First-principles data

With B3LYP, we obtain for PbCd3Se3Te (Pmm2) (+1.5% biaxial strain in the (010) plane) a computed band gap of 2.27 eV.
Calculations on Rh4Zr4Zn3Mg (No. 107) with GGA-PBEsol yield a computed band gap of 0.00 eV.
Calculations on In2Ti2N (No. 166) with TM yield a computed band gap of 0.00 eV.
Calculations on NiAu2In (P4/mmm) (on the lattice of PdAu2In) with HSE yield a computed band gap of 0.00 eV.
Calculations on ZnHg2PbTe4 (No. 25) with mBEEF yield a computed band gap of 0.29 eV.
Calculations on SnPtS3Te (P3m1) with HISS yield a computed band gap of 0.00 eV.
With DD-r²SCANH, we obtain for Lu2LaCs3S6 (No. 8) a computed band gap of 4.05 eV.
Calculations on LuHI (No. 166) with HSE06+D3(BJ) yield a computed band gap of 0.00 eV.
Calculations on Be4Te3O (No. 215) with rSCAN yield a computed band gap of 0.17 eV.
With MS0, we obtain for CuLuO2 (No. 166) (+1% biaxial strain in the (10-10) plane) a computed band gap of 2.49 eV.
Calculations on AlIn4As5 (No. 82) with GGA-PBEsol (remark: doubtful: the gap is so narrow that the bands may be crossed or inverted) yield a computed band gap of 0.06 eV.
Calculations on Ga2AlN2P (Cm) with HSE yield a computed band gap of 1.04 eV.